Simulation summary

We ran GGA-PBEsol on Al on Hf's site in a stack of monoclinic HfO2(001) between TaN(001) electrodes (3.2 Å from the electrode's outer plane at interface 1, in the monoclinic HfO2, at a site bonded to 1 N + 6 O, 7.5×10¹³ per cm²) (remark: one site in one model; the defect moves or rebonds away from this site; includes another atom's leaving its site; includes a wider rearrangement of the stack; only its sign was checked against measurements) and found that its electron Schottky barrier shift (positive if the effective work function rises) is 0.11 eV.